{"formula": "hydrogen interstitial defect in a-In-Si-O, In/Si = 14/1", "case": "charge state q = +1, hydroxyl with r(O–In) = 2.11, 2.24, 2.51 Å and r(H···O) = 1.53 Å to the next O", "xc": "r²SCAN", "remark": "a learned potential made the glass; this method's wavenumbers just missed their lab check", "harmonic O-H stretch wavenumber [cm-1]": 2647, "O-H bond length [Å]": 1.019, "Bader charge of H [e]": 0.63}
{"formula": "interstitial H in amorphous In-Hf oxide (In:Hf = 5:1)", "case": "charge +1, as a hydroxyl whose O is bonded to In at 2.24 Å, In at 2.25 Å, In at 2.26 Å, with the next O 1.62 Å from H", "xc": "r²SCAN", "remark": "a learned potential made the glass; this method's wavenumbers just missed their lab check", "harmonic O-H stretch wavenumber [cm-1]": 3014, "O-H bond length [Å]": 1.000, "Bader charge of H [e]": 0.63}
{"formula": "interstitial H in amorphous In2O3 (in cells of 150 atoms)", "case": "charge state q = +1, hydroxyl with r(O–In) = 2.16, 2.24, 2.31 Å and r(H···O) = 1.5 Å to the next O", "xc": "r²SCAN", "remark": "a learned potential made the glass; this method's wavenumbers just missed their lab check", "harmonic O-H stretch wavenumber [cm-1]": 2616, "O-H bond length [Å]": 1.020, "Bader charge of H [e]": 0.63}
{"formula": "H_int in a-InGaSnZnO, In:Ga:Sn:Zn = 2:1:1:2", "case": "charge +1 (hydroxyl), O–Zn bond length 2.03 Å, O–In 2.27 and 2.39 Å, H to next O 1.73 Å", "xc": "r²SCAN", "remark": "a learned potential made the glass; this method's wavenumbers just missed their lab check", "harmonic O-H stretch wavenumber [cm-1]": 3126, "O-H bond length [Å]": 0.995, "Bader charge of H [e]": 0.61}
{"formula": "interstitial H in amorphous Sn-Zn oxide (Sn:Zn = 1:1)", "case": "charge -1, as a hydroxyl whose O is bonded to Zn at 2.02 Å, Zn at 2.05 Å, Zn at 2.30 Å, with the next O 1.81 Å from H", "xc": "r²SCAN", "remark": "a learned potential made the glass; this method's wavenumbers just missed their lab check", "harmonic O-H stretch wavenumber [cm-1]": 3435, "O-H bond length [Å]": 0.978, "Bader charge of H [e]": 0.58}
{"formula": "H interstitial in amorphous In-Mg-Zn-O (In:Mg:Zn = 3:1:2)", "case": "charge state q = -1, hydroxyl with r(O–In) = 2.26, 2.30, 2.39 Å and r(H···O) = 2.34 Å to the next O", "xc": "r²SCAN", "remark": "a learned potential made the glass; this method's wavenumbers just missed their lab check", "harmonic O-H stretch wavenumber [cm-1]": 3641, "O-H bond length [Å]": 0.971, "Bader charge of H [e]": 0.56}
{"formula": "hydrogen interstitial defect in a-In-Al-O, In/Al = 2/1", "case": "charge state q = -1, hydroxyl with r(O–In) = 2.14, 2.21, 2.38 Å and r(H···O) = 1.75 Å to the next O", "xc": "r²SCAN", "remark": "a learned potential made the glass; this method's wavenumbers just missed their lab check", "harmonic O-H stretch wavenumber [cm-1]": 3232, "O-H bond length [Å]": 0.989, "Bader charge of H [e]": 0.62}